At the DFT (PBEsol) level, P substituting for O (5-fold site) in RbLaTiO4 (space group I4mm) (1 in 20) shows a net spin moment of the cell of 1 μB and a largest spin moment on one atom of 0.478 μB. According to optB88-vdW, rhombohedral N2SiZn (space group R3m, no. 160) has a mean electron mass of 0.22 electron masses. According to AM05, monoclinic C2PSi5 (space group Cm, no. 8) (distant dopant pair) (remark: doubtful: it includes the strain energy of another functional's geometry) has an interaction energy of the pair (negative for attraction) of -1.282 eV. According to EAM (force field), a (001)-oriented surface of monoclinic Al4MoTi (space group C2/m, no. 12) (6.0-Å-thick slab) has a surface energy of 1.5 J/m². According to HSE06@PBE, Na_Ag in γ-AgI (substituted fraction x = 1/16) has a calculated widest gap near the Fermi level of 2.567 eV and a calculated gap between filled and empty levels of 2.567 eV. Experiment gives undoped AgI (sphalerite, F-43m) a band gap of 2.82 eV (300 K, direct). According to DFT-LDA, trigonal AlScSe3 (space group P3m1, no. 156) has a mean electron mass of 0.53 electron masses. At the DFT (PBE) level, N_O (next to 1 Fe and 2 Nb) in orthorhombic FeNbO4 (space group Cmmm, no. 65) (substituted fraction x = 1/24) shows a substitution energy of 3.9 eV. According to PET-MAD-S 1.6 (machine-learned potential), cubic F3HNa4 (space group Pm-3m, no. 221) has a volume of 12 Å³ per atom. At the r2SCAN+rVV10 level, the (111) surface of Al3Ni (space group Pm-3m) (11.1 Å film) shows a work function of 4.2 eV. According to DFT (PBEsol), monoclinic AlGaIn2O6 (space group Cm, no. 8) has an energy of mixing from InAlO3 and InGaO3 in the C2/m structure of 3.747 meV/atom. According to DFT-LDA, a (11-20)-oriented surface of rhombohedral AlAsBiGa (space group R3m, no. 160) (6.5-Å-thick slab) (remark: doubtful) has a density of states within about 0.2 eV of the Fermi level of 0.110 states/eV per atom. According to DFT (PBEsol), a 2D sheet of Mo2Se3Te3W has a mean distance to the nearest neighbour of 2.584 Å, a height between the outermost atoms of 3.474 Å, a lattice constant a of 5.856 Å, a mean distance from W to its 6 nearest neighbours of 2.616 Å and a mean distance from Mo to its 6 nearest neighbours of 2.614 Å. At the DFT (PBEsol) level, orthorhombic Bi2Ca12O3PSb3 (space group Fmm2, no. 42) shows an energy of formation of -1.7 eV per atom. At the PET-OMat-S (machine-learned potential) level, the (110) surface of zinc-blende GaP (space group F-43m) (11.7 Å film) shows a surface energy of 0.7 J/m². When it is measured, the surface energy is 1.9 J/m² (zinc-blende, (110) face). At the PET-OMat-S (machine-learned potential) level, tetragonal Os2Si2Th (space group I4/mmm, no. 139) shows a volume of 18 Å³ per atom. According to DFT (PBEsol), the (11-20) surface of Ga2AlAs3 (space group P3m1) (6.1 Å film) (remark: doubtful: it includes the strain energy of another functional's geometry) has a surface energy of 0.8 J/m². According to HSE06 hybrid DFT, monoclinic GeN4Sn2 (space group P21/m, no. 11) has a calculated band gap of 1.9 eV. According to PBE0@PBE, a (001)-oriented surface of monoclinic NbO4Y (space group P2/c, no. 13) (5.3-Å-thick slab) has a calculated band gap of 6.8 eV. Experimentally, bulk NbO4Y (C2/c) has a band gap of 4.1 eV. At the DFT (PBEsol) level, Nb_W in orthorhombic C4Mo3W (space group Imm2, no. 44) (substituted fraction x = 1/4) shows a lattice constant a of 2.899 Å, a lattice constant b of 11.26 Å, a lattice constant c of 5.021 Å, a mean distance from the doped site to its 6 nearest neighbours of 2.220 Å and a change in volume per atom of 0.563 %. According to SevenNet-l3i5 (machine-learned potential), orthorhombic BaO3S (space group Pnma, no. 62) has a bulk modulus of 41 GPa. According to DFT-LDA, Si_Ge^{0} in gamma-Ge2N4Si (relative to the pure elements, supercell of 28 atoms) (remark: doubtful: it includes the strain energy of another functional's geometry) has a defect formation energy of -2.5 eV. According to PBE0, Br_Se (site 1 of 5) in monoclinic Ga2In6S3Se5 (space group Pm, no. 6) (dopant: Br, 20%) (remark: doubtful) has a net spin moment of the cell of 0.250 μB and a largest spin moment on one atom of 0.028 μB. According to EAM (force field), the (100) surface of FeCo2Pd2 (space group C2/m) (10.9 Å film) has a surface energy of 2.0 J/m². According to HSE06@PBE, a (010)-oriented surface of orthorhombic HfO4Sn (space group Cmmm, no. 65) (13.8-Å-thick slab) has an electron affinity of 5.2 eV.